[r2SCAN] Mg at a (11-23)[1-100] STGB in hcp Ru, substituting for Ru, 1.21 solute atoms per nm²: shortest Mg-Ru distance = 2.69 Å, Bader charge of the Mg solute = 1.60 e, expansion normal to the boundary, relative to the clean one = 0.02 Å